Computed values

Calculations on Pd (Fm-3m) with PBE yield a density of states within about 0.2 eV of the Fermi level of 2.096 states/eV per atom and a mean Fermi velocity of 2.969 10⁵ m/s.
Calculations on a neutral silver vacancy in AgTa<sub>2</sub>Sb<sub>3</sub> (P-4m2, No. 115) (24-atom simulation cell, with respect to the elemental phases) with r2SCAN yield a defect formation energy of 0.3 eV.